Computed values

amorphous 10:1:1 indium-gallium-zinc oxide, In atom (bonded to 6 O; to 7 O without the defect; 2.31 Å from the defect) at an O vacancy (charge +2; the missing O was bonded to 3 In and 1 Zn; nearest metals Zn at 2.1 Å, In at 2.2 Å, In at 2.3 Å, In at 2.3 Å and Ga at 3.4 Å) / DFT-r2SCAN (remark: such values missed their lab check, which had only other elements; a learned potential made the glass) / ¹¹⁵In quadrupolar coupling constant C_Q 112 MHz / electric field gradient asymmetry parameter 0.79
amorphous 4:1:1 indium-gallium-zinc oxide, In atom (neighbours O at 2.03, 2.04, 2.22 and 2.60 Å; H at 1.80 Å; nearest metal In at 3.32 Å; 1.8 Å from the defect) at an O vacancy holding one H (charge +1; as H on metal; the missing O was bonded to 4 In; nearest metals In at 2.0 Å, In at 2.1 Å, In at 2.2 Å, In at 2.8 Å and In at 3.7 Å) / LAK on r2SCAN geometries (remark: such values missed their lab check, which had only other elements; a learned potential made the glass) / ¹¹⁵In quadrupolar coupling constant C_Q 292 MHz / electric field gradient asymmetry parameter 0.51
amorphous InGaZnO$_4$ (a-InGaZnO$_4$), In atom (bonded to 5 O; to 6 O without the defect; 2.42 Å from the defect) at an O vacancy (charge +2; the missing O was bonded to 1 In, 1 Ga and 2 Zn; nearest metals Ga at 2.0 Å, Zn at 2.1 Å, Zn at 2.2 Å, In at 2.4 Å and Ga at 3.5 Å) / HSE06 on r2SCAN geometries (remark: such values missed their lab check, which had only other elements; a learned potential made the glass) / ¹¹⁵In quadrupolar coupling constant C_Q 261 MHz
amorphous 2:1:1 indium-gallium-zinc oxide, In atom (bonded to 5 O; to 6 O without the defect; 2.29 Å from the defect) at an O vacancy (charge +2; the missing O was bonded to 2 In and 2 Zn; nearest metals Zn at 1.8 Å, Zn at 2.1 Å, In at 2.3 Å, In at 2.7 Å and Ga at 3.3 Å) / HSE06 on r2SCAN geometries (remark: such values missed their lab check, which had only other elements; a learned potential made the glass; includes a lasting rearrangement of the glass) / ¹¹⁵In quadrupolar coupling constant C_Q 207 MHz
amorphous In2O3, In atom (bonded to 5 O; 2.87 Å from the defect) at an O vacancy (charge +2; the missing O was bonded to 3 In; nearest metals In at 2.5 Å, In at 2.9 Å, In at 3.2 Å, In at 3.6 Å and In at 3.8 Å) / LAK on r2SCAN geometries (remark: such values missed their lab check, which had only other elements; a learned potential made the glass; includes a lasting rearrangement of the glass) / ¹¹⁵In quadrupolar coupling constant C_Q 287 MHz
amorphous 3:1:2 indium-gallium-zinc oxide, In atom (neighbours O at 2.06, 2.06, 2.11 and 2.14 Å; nearest metal Zn at 3.19 Å; 2.31 Å from the defect) at an O vacancy (charge +2; the missing O was bonded to 2 In and 1 Ga; nearest metals In at 2.3 Å, In at 2.4 Å, Ga at 2.6 Å, Zn at 3.4 Å and Ga at 3.5 Å) / LAK on r2SCAN geometries (remark: such values missed their lab check, which had only other elements; a learned potential made the glass) / ¹¹⁵In quadrupolar coupling constant C_Q 178 MHz / electric field gradient asymmetry parameter 0.50
amorphous 5:1:3 indium-gallium-zinc oxide, In atom (bonded to 5 O at 2.11 to 2.29 Å), pristine, quenched model 4 / LAK on r2SCAN geometries (remark: such values missed their lab check, which had only other elements; a learned potential made the glass) / ¹¹⁵In quadrupolar coupling constant C_Q -171 MHz
amorphous 4:2:3 indium-gallium-zinc oxide, In atom (bonded to 5 O and 1 H; to 5 O without the defect; 1.92 Å from the defect) at interstitial H (charge -1; as H on metal; nearest metals Zn at 1.6 Å, In at 1.9 Å, In at 2.4 Å, In at 3.1 Å and In at 3.2 Å) / LAK on r2SCAN geometries (remark: such values missed their lab check, which had only other elements; a learned potential made the glass; usually not the lowest form at this charge; includes a lasting rearrangement of the glass) / ¹¹⁵In quadrupolar coupling constant C_Q -58 MHz
amorphous 2:2:1 indium-gallium-zinc oxide, In atom (bonded to 4 O at 2.01 to 2.15 Å), pristine, quenched model 1 / HSE06 on r2SCAN geometries (remark: such values missed their lab check, which had only other elements; a learned potential made the glass) / ¹¹⁵In quadrupolar coupling constant C_Q -301 MHz
non-crystalline In-Zn oxide of metal composition In:Zn = 2:1, In atom (bonded to 6 O; 3.22 Å from the defect) at interstitial H (charge -1; as H on metal; nearest metals Zn at 1.7 Å, In at 2.0 Å, Zn at 2.7 Å, In at 2.8 Å and In at 3.2 Å) / LAK on r2SCAN geometries (remark: such values missed their lab check, which had only other elements; a learned potential made the glass; usually not the lowest form at this charge) / ¹¹⁵In quadrupolar coupling constant C_Q -213 MHz
non-crystalline In-Ga oxide of metal composition In:Ga = 3:1, In atom (bonded to 5 O at 2.10 to 2.17 Å), pristine, quenched model 4 / HSE06 on r2SCAN geometries (remark: such values missed their lab check, which had only other elements; a learned potential made the glass) / ¹¹⁵In quadrupolar coupling constant C_Q 195 MHz
non-crystalline In-Ga oxide of metal composition In:Ga = 1:1, In atom (bonded to 4 O; 3.46 Å from the defect) at an O vacancy holding one H (charge +1; as H on metal; the missing O was bonded to 3 In; nearest metals In at 2.0 Å, In at 2.1 Å, In at 2.5 Å, Ga at 3.2 Å and In at 3.5 Å) / HSE06 on r2SCAN geometries (remark: such values missed their lab check, which had only other elements; a learned potential made the glass) / ¹¹⁵In quadrupolar coupling constant C_Q 317 MHz